First-principles data

## Cu2CoAl4 in P4/mmm
r²SCAN results
density: 5.135 g/cm³
mean NN distance: 2.483 Å
a-axis lattice constant: 4.064 Å
cell length c: 5.757 Å
mean Cu-site bond distance (CN = 8): 2.490 Å

## PtPd2Ni6 in C2/m, using the PtPd2Cu6 cell parameters
GGA-PBEsol results
mean NN distance: 2.547 Å
mean Ni-site bond distance (CN = 12): 2.605 Å

## Cd6S2Se3Te in Pm, -0.8% [001] uniaxial strain
GLLB-SC results
directional harmonic mean hole mass ⟨1/mh*⟩⁻¹: 0.312 m_e

## AgSn in R-3m
revTPSS results
density of states within about 0.2 eV of the Fermi energy: 0.320 states/eV per atom
avg. Fermi velocity vF: 12.99 10⁵ m/s
energy relative to the CsCl-type phase: -46.05 meV per atom

## CdFe2O4 in Imma, on the lattice of MgFe2O4
HSE results
remark: doubtful: two programs disagree under PBEsol
mean NN distance: 1.894 Å

## NbRe3Se6Te2 in P3m1
rev-vdW-DF2 results
formation energy from the elements: -0.21 eV per atom

## LaFeO3 in R-3c, two-up, two-down spin sequence
GGA-PBEsol results
mean NN distance: 2.033 Å

## Co2Ti3Ge4 in C2/m
HSE results
density of states within about 0.2 eV of the Fermi energy: 0.378 states/eV per atom

## La3Cu in Pnma, +1.5% (001) biaxial strain, out-of-plane dimension fixed
r²SCAN results
density of states within about 0.4 eV of the Fermi energy: 1.220 states/eV per atom
total energy per atom referenced to zero strain: 3.103 meV per atom
half-trace of the in-plane stress tensor (compression negative): 1.079 GPa

## LaHBrI in P-3m1
MS-B86bl results
directional harmonic mean hole mass ⟨1/mh*⟩⁻¹: 1.922 m_e

## Mg2MnSe3 in Imm2, ↑↑↓ spin order
DFT-LDA results
theoretical band-gap energy: 1.57 eV

## Ag3P11 in Cm, (001) biaxial strain, ε = -4.5%
GGA-PBEsol results
theoretical band-gap energy: 0.51 eV

## C6H4BCl3N2Se in C2/m
DFT-LDA results
remark: doubtful
directional harmonic mean hole mass ⟨1/mh*⟩⁻¹: 2.443 m_e

## Ca3Ga3Si2SbO14 in P321, (0001) biaxial strain, ε = +1.5%
r²SCAN results
conduction-band effective mass: 0.45 m_e

## Zr5Ni3 in P4/mmm
SevenNet-0 (machine-learned potential) results
K0: 114 GPa

## BaMnAs in P4/nmm, at a pressure of 4.5 GPa
BLYP results
remark: doubtful: it relaxed to a cell whose proportions differ from the given one's by over 8%
magnetization M: 0.65 μB/atom